Simulation summary

Compound	Space group	Case	observed	Theory	Remark	Result
Gd2Ti2O7 pyrochlore	-	-	band gap 3.5 eV (cubic pyrochlore), ordered moment 7 μB (pyrochlore, polycrystal, for Gd, 0.8 K, on the ordered three quarters of Gd spins, intermediate phase, 160Gd-enriched, polarised neutron diffraction)	SCAN0	-	calculated widest gap near the Fermi level 5.532 eV; calculated gap between filled and empty levels 5.532 eV; largest spin moment on one atom 6.860 μB
CaFeCoC2	I-4m2	-	-	WC	doubtful: it includes the strain energy of another functional's geometry	formation energy -0.20 eV per atom
NiCuAl3	P3m1	-	-	DFT (r2SCAN)	-	density of states within about 0.4 eV of the Fermi level 0.191 states/eV per atom
(010) PtPd4Bi surface	C2/m	8.5-Å-thick slab	-	PET-MAD-S 1.6 (machine-learned potential)	-	surface energy 1.57 J/m²
CdSn4Se5	I4/m	-	-	DFT (PBEsol)	-	volume 25.6 Å³ per atom
(010) ordered Mg0.5Hg0.5Se surface	Cm	10.7-Å-thick slab	-	DFT (r2SCAN)	-	ionization potential 6.02 eV
Ag8SbAsP	C2	-	-	DFT (LDA)	doubtful: it includes the strain energy of another functional's geometry	formation energy 0.17 eV per atom
Mg3La3Cu3As5P	P31m	-	-	PET-MAD-S 1.6 (machine-learned potential)	-	transverse speed of sound in a polycrystal 2.736 km/s; elastic Debye temperature 322.6 K
IrRhP4	Pc	-	-	DFT (r2SCAN)	-	hole mass (harmonic mean over directions) 0.344 m_e; median energy of the optical transitions 3.973 eV; energy of mixing from RhP2 and IrP2 in the P21/c structure -1.029 meV/atom
(001) U2RhC2 surface	I4/mmm	18.5-Å-thick slab	-	DFT (PBEsol)	-	work function 3.14 eV
ordered Ta0.5Nb0.5W0.5Mo0.5	P4mm	-	Ta0.5Nb0.5W0.5Mo0.5 (bcc, Im-3m): density 13.7 g/cm³	DFT (r2SCAN)	-	lattice constant a 3.219 Å; lattice constant c 6.456 Å; density 13.74 g/cm³; mean distance to the nearest neighbour 2.787 Å; shortest distance between two atoms 2.784 Å
Rh2CoAl3	P4/mmm	neutral Rh-on-Co antisite, 24-atom cell	-	OFR2	-	density of states within about 0.4 eV of the Fermi level 0.270 states/eV per atom; spin polarisation near the Fermi level 21.47 %; net spin moment of the cell 1.184 μB; largest spin moment on one atom 0.530 μB